DFT results

Calculations on c-[C(C(CH2)2)CCHC(CH3)CHCH]* + O* → c-[C(C(CH)(CH2))CCHC(CH3)CHCH]* + OH* on Ru(10-15) with rev-vdW-DF2 (remark: not checked against measurements) yield a reaction energy (each species adsorbed separately) of 0.02 eV.

With harmonic transition-state theory on rev-vdW-DF2, we obtain for the reaction Co(CH2CHCH2)(CO)3* + H* → Co(CO)3* + CH3CHCH2* on Co/Si-terminated CoSi(100) (remark: this method missed its lab check on barriers; the saddle is only one stage's, and another may be higher; DFT didn't follow the whole path) a log10 of the forward rate constant in s⁻¹ (200 °C, per site at unit coverages) of 5.2, a log10 of the forward rate constant in s⁻¹ (300 °C, per site at unit coverages) of 6.8, a log10 of the forward rate constant in s⁻¹ (400 °C, per site at unit coverages) of 7.9 and a log10 of the backward rate constant in s⁻¹ (300 °C, per site at unit coverages) of -9.4.

Calculations on BaPdAs2 in Cmcm (crystal structure from r2SCAN, cell edges c, a, b in order of increasing length) with PBEsol + Boltzmann transport with a constant mean free path (remark: not checked against measurements) yield a transverse orbital magnetoresistance Δρ/ρ (averaged over three axes, with field times mean free path at 100 T nm) of 2.7 %, a transverse orbital magnetoresistance Δρ/ρ (averaged over three axes, with field times mean free path at 1000 T nm) of 55 %, a longitudinal orbital magnetoresistance Δρ/ρ (averaged over three axes, with field times mean free path at 100 T nm) of 1.4 % and a longitudinal orbital magnetoresistance Δρ/ρ (averaged over three axes, with field times mean free path at 1000 T nm) of 23 %.

With LAK on r2SCAN geometries, we obtain for an H atom (neighbours In at 1.74 Å (which has 4 O); nearest O at 2.55 and 2.84 Å) at an O vacancy holding one H (charge -1; as H on metal; the missing O was bonded to 2 In and 1 Ga; nearest metals Ga at 1.5 Å, In at 1.7 Å, In at 2.3 Å, Ga at 3.8 Å and In at 3.9 Å) in amorphous multicomponent oxide with In, Ga and Zn cations in a mole ratio of 2:1:1 (remark: such values missed their lab check, which had only other elements; a learned potential made the glass; metals trap two of the electrons, and in HSE06 such forms are almost never as stable as charge +1) a quadrupole coupling C_Q of ²H of 0.059 MHz and a field-gradient asymmetry η of 0.10.